Calculated properties

niobium monoxide in P4/nmm by DFT (LDA) → formation enthalpy -2.07 eV/atom; vs lab value: NbO (defect NaCl type, Pm-3m): formation enthalpy = -406 kJ/mol
V4TaIr5 in P4/mmm by MACE-MPA-0 (machine-learned potential) → formation enthalpy -0.51 eV/atom
KTaO2 in P63/mmc by RPA@r2SCAN (remark: doubtful: it includes the strain energy of another functional's geometry) → formation enthalpy -2.27 eV/atom
Mo3Rh2Cu3 in R32 by DFT (PBEsol) → formation enthalpy 0.16 eV/atom